Simulation summary

| formula | space group | case | functional | optical constant n of the film at a wavelength of 365 nm | film k at 365 nm |
|---|---|---|---|---|---|
| Al2MnSi | #136 | gap: own, wavelength: 365, period: 100, width: 30, height: 250 | r²SCAN, with independent particles | 3.95 | 2.27 |
| Sc4SiTe3 | P2/c | gap: HSE06, wavelength: 365, period: 40, width: 12, height: 150 | r²SCAN, with independent particles | 2.85 | 1.62 |
| CrFe3Zn2O8 | #166 | gap: G0W0, wavelength: 365, period: 100, width: 30, height: 150 | r²SCAN+U with the gap of VASP's G₀W₀@r²SCAN, with independent particles | 2.51 | 0.27 |
| PdCo3O6 | #10 | gap: own, wavelength: 365, period: 100, width: 30, height: 150 | r²SCAN, with independent particles | 2.44 | 1.65 |
| HfGeSe | P4/nmm | gap: HSE06, wavelength: 365, period: 100, width: 30, height: 225 | r²SCAN, with independent particles | 3.57 | 2.02 |
| BiTaO4 | Pnna | gap: own, wavelength: 365, pitch: 164, height: 292 | r²SCAN, with independent particles | 2.70 | 0.00 |
| NdCu4Hg | F-43m | gap: HSE06, wavelength: 365, period: 100, width: 30, height: 150 | PBEsol, with independent particles | 1.91 | 2.51 |
| Mn4Al11 | P-1 | gap: HSE06, wavelength: 365, period: 100, width: 30, height: 150 | r²SCAN, with independent particles | 3.52 | 3.12 |